{"formula": "CsV(SO₄)₂", "sg": "P3̄, No. 147", "case": "absolute temperature 600 K", "xc": "r2SCAN+U", "κL ∥ a (within one 100 nm grain) [W/m·K]": 1.4, "grain-interior phonon thermal conductivity parallel to b at 100 nm grain size [W/m·K]": 1.4, "κL along c in a single 100 nm grain [W/m·K]": 0.63}
{"formula": "La(SeO₄)F", "sg": "C2/m, No. 12", "xc": "r²SCAN", "mean onsite force constant of the lanthanum atoms [N/m]": 203, "mean onsite force constant of the selenium atoms [N/m]": 963, "mean onsite force constant of the oxygen atoms [N/m]": 261, "mean onsite force constant of the fluorine atoms [N/m]": 84}
{"formula": "Ba₃Ti₂O₆", "sg": "I4/mmm, No. 139", "xc": "r2SCAN+U", "Js [T]": 0.092, "Fermi-level spin polarization [%]": 38}
{"formula": "BaCa₃Te₄", "sg": "P6₃/mmc, No. 194", "xc": "r2SCAN+rVV10 and r2SCAN", "dimensionless Fröhlich coupling strength for electrons": 1.36, "electron-polaron binding energy Eb [meV]": 34, "m*_pol (electron) [m₀]": 0.62, "hole Fröhlich parameter αh": 1.29, "E_bind of the hole polaron [meV]": 33, "polaronic hole mass [m₀]": 0.52}